LDA on r²SCAN+rVV10 geometries gives a shorted capacitor of tetragonal (P42/nmc) Hf0.5Zr0.5O2 (100) between O-ended IrO2(100) electrodes (8 cation planes thick, ordered alloy, clamped to the polar phase's lattice, pseudocubic indices, fourfold axis in the plane along the polar phase's long axis, rutile IrO2 strained to fit the film, abrupt single-domain model) (remark: not checked against measurements; an electrode reconstructed; the reference film became distorted at an interface) a relative energy E<sub>rel</sub> (reference: same electrode/film/electrode stack with a polar film) of -20 meV per formula unit and a part of the energy relative to the polar capacitor that comes from the two interfaces and the field of -0.75 J/m².